DFT results

- V$_5$MoGe$_2$ (P$\bar{4}$m2, No. 115): r²SCAN total magnetic moment per atom 0.00 Bohr magnetons per atom
- MnPt$_{12}$Sn$_3$ (P4/mmm, No. 123): r²SCAN total magnetic moment per atom 0.32 Bohr magnetons per atom